Simulation summary

According to GGA-PBEsol, manganese replacing tantalum in WC-type tantalum nitride (remark: not checked against measurements) has a change in defect formation energy at -1.5% volumetric strain under hydrostatic deformation of -104 meV, a change in defect formation energy at +1.5% volumetric strain under hydrostatic deformation of 92 meV, a formation energy relative to the unstrained crystal at -2% biaxial strain in the (001) plane of -164 meV, a formation energy relative to the unstrained crystal at +2% biaxial strain in the (001) plane of 72 meV, a formation energy change ΔE_form (uniaxial stress ∥ [100], -1% strain) of -23 meV and a formation energy change ΔE_form (uniaxial stress ∥ [100], +1% strain) of 18 meV.
At the RPBE//r²SCAN+rVV10 level, the etch step (*Si)2(*SiF)SiF + H2O(g) + H2O(g) → (*Si)2(*SiF)Si(OH) + HF(g) + H2O(g) (H2O replacing F, with a second H2O as the proton's relay) on (2×1)-reconstructed Si(100) surface with each dimer atom capped by a single F (1.18 nm² cell) (remark: r2SCAN+rVV10 missed its lab check on barriers; the saddle covers only part of the step) shows an intrinsic activation barrier (referenced to the adsorbed reactants) of 0.44 eV, a TS energy relative to isolated reactants of 0.32 eV, a transition-state energy relative to the adsorbed products of 0.20 eV and a ΔE_overall (maximum of later-state minus earlier-state energy, incl. desorption) of 0.46 eV.
According to HSE, Hf5Si3 (P63/mcm) (r2SCAN structure) has a (ρ₀λ)_a, constant mean free path of 31.5 ×10⁻¹⁶ Ω m², a resistivity–mean free path product for transport along c, constant-λ approximation of 17.4 ×10⁻¹⁶ Ω m² and a resistivity times electron mean free path (same λ for all states, from the directional mean of the conductivity) of 24.8 ×10⁻¹⁶ Ω m².
According to harmonic transition-state theory on r²SCAN+rVV10//rev-vdW-DF2, the reaction Mo(CH2CHCH2)* + H* → Mo* + CH3CHCH2* on Mo(110) (remark: the same calculation in rev-vdW-DF2 missed its lab check on barriers) has a log10 of the forward reaction rate per site in s⁻¹ at unit coverages and 200 °C of -0.8, a log10 of the forward reaction rate per site in s⁻¹ at unit coverages and 300 °C of 1.7, a log10 of the forward reaction rate per site in s⁻¹ at unit coverages and 400 °C of 3.5 and a common logarithm of the rate constant of the back reaction in s⁻¹ per site, at 300 °C and unit coverages of 7.8.
At the r²SCAN+rVV10 level, a short-circuited W(110)/wurtzite AlN(0001)/W(110) capacitor (12 cation planes thick, bcc W strained to fit the film, abrupt single-domain model, planes counted from the interface that the polarization points away from) (remark: not checked against measurements) shows a plane-resolved DOS at E = E_F in cation plane no. 1 of 0.011 per eV per cation, a plane-resolved DOS at E = E_F in cation plane no. 2 of 0.00092 per eV per cation, a plane-resolved DOS at E = E_F in cation plane no. 3 of 9.8e-05 per eV per cation, a plane-resolved DOS at E = E_F in cation plane no. 4 of 9.8e-06 per eV per cation, a plane-resolved DOS at E = E_F in cation plane no. 5 of 9.5e-07 per eV per cation and a plane-resolved DOS at E = E_F in cation plane no. 6 of 1.7e-07 per eV per cation.
At the r²SCAN + T-matrix and Boltzmann transport level, interstitial Zn in zinc-blende GaAs (F-43m) (charge +2, no free-carrier scattering) (remark: this method missed its lab check on dopants that give free carriers; the defect's scattering is probably a little low) shows a lattice thermal conductivity κ_L (300 K, 1e17 defects/cm³) of 42.5 W m⁻¹ K⁻¹, a lattice thermal conductivity κ_L (300 K, 1e18 defects/cm³) of 42.0 W m⁻¹ K⁻¹, a κ_ph (T = 300 K, n_def = 1 × 10¹⁹ cm⁻³) of 38.0 W m⁻¹ K⁻¹, a phonon thermal conductivity at room temperature and a defect density of 1 × 10²⁰ cm⁻³ of 24.3 W m⁻¹ K⁻¹ and a k_L (300 K, defect conc. 1e21 cm⁻³) of 10.4 W m⁻¹ K⁻¹.
At the HSE level, F_O in free-standing monolayer SnO shows an equilibrium charge state at midgap of 1 e, a q_max (stable charge states) of 1 e and a smallest stable q (signed) of -1 e.
According to optB88-vdW//PBE0-D3(BJ), the gas-phase reaction CH3CCC(CH3)O → CH3C(O)CCCH2 + H (remark: not checked against measurements) has a ΔH_rxn at 298 K of 355.2 kJ mol⁻¹.
At the r²SCAN + T-matrix and Boltzmann transport level, antimony replacing aluminum in aluminum nitride (charge +2, no free-carrier scattering, 1e20 defects/cm³, averaged over directions) (remark: this method missed its lab check on dopants that give free carriers; the defect's scattering is probably a little low) shows a κ_L (300 K, defect IFC perturbation only) of 262 W m⁻¹ K⁻¹.
According to r²SCAN+rVV10, one Kr atom on free-standing graphene with a six-atom hole (one ring) whose 6 rim atoms each carry one H (at the transition state for passing through) has a perpendicular distance to the sheet mid-plane of 0.01 Å, a lateral offset from the center of the defect of 0.00 Å, a Kr Bader charge of 0.03 e, a shortest distance between the guest Kr and the H atoms of the sheet of 2.19 Å, a hole enlargement (displacement away from the guest in the sheet plane, averaged over the nearest atoms) of 0.12 Å and a maximum displacement of the membrane atoms of 1.32 Å.
At the r²SCAN+rVV10 level, the band of the antisymmetric C-H stretch of CH3 bonded to C (5 modes per cell) at the reacting site after the step N-H* + Hf(NEtMe)4 → N-Hf(NEtMe)3* + HNEtMe on α-cristobalite SiO2(101) at a coverage of 4.9 NH2 nm⁻² (1.6 nm² cell) (remark: such values missed their lab check in r2SCAN+rVV10; one of several forms of this termination; the product may have lower forms) shows a mean harmonic wavenumber weighted by IR intensity of 3086 cm⁻¹, a fundamental frequency in the Morse oscillator model of 2957 cm⁻¹ and a harmonic wavenumber after deuteration (H → D) of 2285 cm⁻¹.
According to r²SCAN, N_O in low-density a-InGaZnO4 (4.75 g/cm³) (at an O site originally bonded to Ga at 1.82 Å, In at 2.06 Å, In at 2.11 Å) (remark: a learned potential made the glass; not checked against measurements, and a related check on crystals missed; the RPA puts such levels lower in energy; one site in one model) has a (+/-) CTL below the CBM of 0.49 eV.
At the r²SCAN+rVV10 level, Sb adatom on a free-standing 1H-WSe2 monolayer with a nearest-neighbour Se divacancy in the top layer (remark: not checked against measurements) shows an E_b(top→bottom) through the sheet, referenced to the landing site of 5.63 eV and an activation energy for passing through the sheet from below, starting from the landing site of 2.48 eV.
At the HSE06 on r²SCAN geometries level, an In atom (bonded to 6 O at 2.07 to 2.31 Å) in a-InGaZnO (In:Ga:Zn = 5:1:3) (defect-free, quenched sample 3) (remark: such values missed their lab check, which had only other elements; a learned potential made the glass) shows a ¹¹⁵In nuclear quadrupole coupling constant (C_Q) of 270 MHz.
According to detailed balance with unit sticking on optB88-vdW//rev-vdW-DF2, adsorbed AlI3 on Al-terminated θ-CuAl2(001) (remark: the same calculation in rev-vdW-DF2 missed its lab check on binding energies; some starts fell apart, so it may be short-lived) has a log10 of the thermal desorption rate constant k_des in s⁻¹ at 200 °C of -6.4, a log10 of the thermal desorption rate constant k_des in s⁻¹ at 300 °C of -2.4 and a log10 of the thermal desorption rate constant k_des in s⁻¹ at 400 °C of 0.4.
At the HSE06 on r²SCAN+rVV10 geometries level, layer-ordered wurtzite AlN with B on 25% of cation sites, all in every second (0001) cation layer (stress-free, Al36B12N48 cell, uniform polarization reversal through the layered hexagonal structure) (remark: not checked against measurements) shows a polarisation switching barrier of 351.3 meV per formula unit.
According to rev-vdW-DF2, SiH2CH3* dissociation to SiHCH3* + H* over the hexagonal MoSi2(10-11) surface with Si termination (remark: not checked against measurements) has an energy of reaction with all species adsorbed separately of -0.48 eV.
At the GGA-PBEsol level, N at the (11-23)[1-100] symmetric tilt grain boundary in hcp Ru (1.21 solute atoms per nm²) (remark: the same calculation in r2SCAN missed its lab check) shows an E_seg at the most stable site (reference: most stable site in bulk Ru, negative = bound) of -1.59 eV.
According to ωB97M-V//r²SCAN+rVV10, the ligand transfer O* + SiF4 → O-SiF3* + F*, which hands F to a top Al atom (originally bonded to 3 O) on bare amorphous Al2O3 (1.11 nm² cell) (remark: not checked against measurements; one patch of a glass that a learned potential made) has an adsorption energy of the reactant in the initial state, negative when bound of -2.08 eV, a ΔE_rxn (separated reactants → product) of -2.12 eV and a reaction energy relative to the separated reactants, at the most favorable site found of -2.19 eV.
According to r²SCAN+rVV10, the reaction Si-H + NH3 → Si-NH2 + H2 of one molecule with one Si-H bond in hydrogenated amorphous silicon carbide (SiC:H) with 42% H (modelled as Si40C44H60) (at one 1.49 Å bond picked as typical, with the attacked Si bonded to 1 H, 2 C and 1 Si, and the leaving H to 1 Si, at the transition state) (remark: the glass is a bond-switching model) has a magnitude of the imaginary frequency with all other glass atoms fixed of 1346 cm⁻¹, a Si(attacked)–H(leaving) distance of 1.82 Å, a Si(attacked)–N(molecule) distance of 1.88 Å, a N(molecule)–H(transferred) distance of 1.28 Å and an interatomic distance from the departing H to the transferring H of 1.04 Å.
At the HSE06 on r²SCAN geometries level, a Ga atom (bonded to 5 O; 3.74 Å from the defect) at an O vacancy (charge +2; the missing O was bonded to 3 Ga; nearest metals Ga at 1.9 Å, Ga at 1.9 Å, Ga at 2.4 Å, Zn at 2.7 Å and Zn at 3.1 Å) in a-InGaZnO (In:Ga:Zn = 1:3:2) (remark: such values missed their lab check; a learned potential made the glass) shows a ⁷¹Ga quadrupole coupling C_Q (eQV_zz/h) of 13.2 MHz.
At the harmonic transition-state theory on rev-vdW-DF2 level, SiCl3N(CH3)2* → N(CH3)2* + SiCl3* on Si-terminated RhSi(011) (MnP type, lattice parameters b < a < c) (remark: this method missed its lab check on barriers; further bonds break past the saddle) shows a 200 °C forward rate constant, log10(k/s⁻¹) of 7.5, a 300 °C forward rate constant, log10(k/s⁻¹) of 8.3, a 400 °C forward rate constant, log10(k/s⁻¹) of 8.9, a common logarithm of the rate constant of the back reaction in s⁻¹ per site, at 300 °C and unit coverages of 0.1 and a log₁₀ of the surface reaction probability per collision from the gas phase at 300 °C of -1.9.
At the r²SCAN+rVV10//rev-vdW-DF2 level, the reaction Ti(N(CH3)2)2Cl2* + AlI2* → Ti(N(CH3)2)2Cl* + AlClI2* on Al-terminated γ-TiAl(110) (remark: the same calculation in rev-vdW-DF2 missed its lab check; a lower minimum lies just before the saddle; the slab's lower magnetic state isn't used) shows an activation barrier with respect to the separately adsorbed reactants of 0.49 eV.
At the B2GP-PLYP-D3(BJ)//ωB97X-D3(BJ) level, the TiH2 + F⁻ channel of DEA to gaseous TiH2F (remark: not checked against measurements) shows a thermochemical threshold E_th(0 K) of 2.96 eV.
According to r²SCAN + one-dimensional multiphonon theory with HSE06 coupling, a nitrogen-site vacancy in beta-silicon nitride (on the N site with 3 Si neighbours at a mean 1.74 Å, net spin 0 μB at charge -1 and 1 μB at charge -2, in a metastable form at charge -2) (remark: such values missed their lab check badly, and real capture can be far faster) has an electron capture cross section by direct multiphonon emission at room temperature for the defect in charge state -1 of 6e-19 cm².
According to HSE, P on Si's site next to interstitial O in 4H-SiC (P63mc) (4H polytype, charge 0, spin 1/2, on the hexagonal site of Si, about Cs symmetry, nucleus: Si with 4 C at 1.84 to 1.88 Å, 2.75 Å from the atom with the most spin) (remark: this charge is never the stable one; the isotropic part lacks core polarization) has a ²⁹Si isotropic hf coupling (A_xx + A_yy + A_zz)/3 of -18.4 MHz and a ²⁹Si dipolar hyperfine coupling T (A∥ = a_iso + 2T) of -0.56 MHz.
At the HSE06 on r²SCAN geometries level, an O atom (bonded to 2 In, 1 Ga and 1 Zn; 3.42 Å from the defect) at interstitial H (charge +1; as a hydroxyl; nearest metals Zn at 2.4 Å, Zn at 2.5 Å, Zn at 2.7 Å, Ga at 3.1 Å and Ga at 3.1 Å) in a-InGaZnO (In:Ga:Zn = 1:2:1) (remark: such values missed their lab check; a learned potential made the glass; the sign means little, as η is near 1) shows a ¹⁷O quadrupolar coupling constant C_Q of -3.02 MHz.
At the r²SCAN level, CsCl-type CdAu (remark: the lattice has imaginary phonons at 295 K in one or more functionals) shows an a-axis lattice constant of 3.352 Å. In the lab, it shows a = 3.34 Å (CsCl type).
At the ωB97M-V/SMD//B3LYP-D4 with no outer waters level, [Ge(H2O)4]²⁺(aq) (distorted seesaw, singlet) shows an IAO net charge q(Ge) of 1.07 e, an average IAO charge per water ligand of 0.23 e and a most positive H atomic charge (IAO) of 0.459 e.
At the HSE06 ΔSCF level, an Al atom (bonded to 4 O at 1.71 to 1.88 Å; 5.8 Å into the amorphous Al2O3 from the interface) in a stack of Al2O3 on the As-terminated In0.5Ga0.5As(001) surface (remark: atoms' shifts narrowly missed their lab check; one small model of the interface; the alloy is an ordered stand-in; the frozen core made Al's shifts 12% off in test molecules) shows an aluminum 2p binding energy minus its average over the interior of the amorphous Al2O3 layer of -0.35 eV.
At the GGA-PBEsol level, the Ru(0001)/β-Si3N4(0001) CSL heterointerface containing P (one solute atom per 1.58 nm², matched at 25:3 surface cells, rotated by 30°, Si3N4 strained by 2.6% and 2.6%) (remark: the same calculation in r2SCAN missed its lab check; an idealized interface, with no sites tried inside the Si3N4; includes a transfer of charge that parted faces wouldn't have) shows a solute-induced change in the work of separation per solute atom in the Rice-Wang model, solute on the Si3N4 side after fracture (negative = embrittling) of 1.54 eV.
At the scalar-relativistic r²SCAN level, a free pair of neutral titanium and antimony atoms (lowest electronic state found, spin-unrestricted) shows a N_α − N_β at R = 0.7 Å of 1, a N_α − N_β at R = 0.8 Å of 1, a N_α − N_β at R = 0.9 Å of 1, a N_α − N_β at R = 1 Å of 1, a N_α − N_β at R = 1.1 Å of 1 and a N_α − N_β at R = 1.2 Å of 3.